DFT results

crystal	space group	experiment	method	compression modulus [GPa]
monoclinic Rh16Pt7Cu	Cm, no. 8	-	r2SCAN	274
tetragonal La3Zn2	I4/mmm, no. 139	-	r2SCAN	38
Ta2Ni3S8	Pbam	-	r2SCAN	37
spinel CdGa2O4	Fd-3m	-	r2SCAN+rVV10	186
tetragonal Cu2ZnO4	I4_1/amd, no. 141	-	r2SCAN	96
orthorhombic MgHg4Te5	Cmc2_1, no. 36	-	r2SCAN+rVV10	42
Nb2GeC MAX phase	-	-	PBEsol	208
triclinic Au2SnF8	P-1, no. 2	-	r2SCAN+rVV10	35
GdIn3	Pm-3m	-	r2SCAN	59
tetragonal In2SbP	I-42d, no. 122	-	r2SCAN+rVV10	57
cubic TaTc	Pm-3m, no. 221	-	r2SCAN	274
triclinic Ti5RuNb18O36	P1, no. 1	-	r2SCAN+U	157
rhombohedral HfTi6N7	R-3, no. 148	-	r2SCAN	284
tetragonal In4SnSe8	P-4, no. 81	-	r2SCAN+rVV10	29
tetragonal Mg8Cd16Zn7CoSe32	I-4, no. 82	-	r2SCAN+rVV10	56
monoclinic Y5BiTe5	C2/m, no. 12	-	r2SCAN+rVV10	53
trigonal Y6In2O	P-3m1, no. 164	-	r2SCAN	64
orthorhombic Ni5Si	Cmmm, no. 65	-	r2SCAN	231
LaHCl2	P63/mmc	-	r2SCAN+rVV10	27
tetragonal Cu2MgZrSe4	I-42m, no. 121	-	r2SCAN+rVV10	64
trigonal Ca4Ta2O9	P-3c1, no. 165	-	r2SCAN	128
half-Heusler YPdSb	F-43m	-	r2SCAN	96
orthorhombic Zr3ZnN	Cmcm, no. 63	-	PBEsol	143
hexagonal AlB2	P6/mmm, no. 191	bulk modulus = 170 GPa	PBEsol	191